{"formula": "ordered LaY2Ni2CuSi5Se0.25S0.75", "sg": "Pmm2", "xc": "r²SCAN", "formation energy [eV per atom]": -1.0}
{"formula": "Li2Sr2Mg2SiTe3", "sg": "P-3m1", "xc": "r²SCAN", "mean atomic volume [Å^3/atom]": 28}
{"formula": "Na4SnSe4 (sodium tin selenide)", "sg": "P-42_1c", "case": "(110) slab", "xc": "r2SCAN+rVV10", "E_surf [J m-2]": 0.3}
{"formula": "ordered Mg0.5Hg0.5Te", "sg": "R-3m", "xc": "r2SCAN+rVV10", "formation energy [eV per atom]": -0.5}
{"formula": "rhombohedral KNbO3", "sg": "R3m", "xc": "HSE", "calculated band gap [eV]": 3.9}
{"formula": "silver(I) sulfide", "sg": "Pn-3m", "case": "(110) slab", "xc": "r²SCAN", "E_surf [J m-2]": 0.2}
{"formula": "Sr7PbS8", "sg": "Fm-3m", "xc": "r2SCAN+rVV10", "shear modulus G [GPa]": 35, "Young modulus [GPa]": 87}
{"formula": "MnCrHfO7 (manganese chromium hafnium oxide)", "sg": "P-3", "case": "start: r²SCAN", "xc": "spin-polarised G0W0@r2SCAN (with r2SCAN+U's spin-orbit coupling added)", "QP gap Eg (G0W0/r2SCAN, with spin-orbit interaction) [eV]": 3.72, "CBM spin splitting (G0W0+SOC, r²SCAN starting point) [eV]": 0.07, "energy of the lowest unoccupied d level above the conduction band minimum (G0W0 on r2SCAN, with SOC) [eV]": 0.00}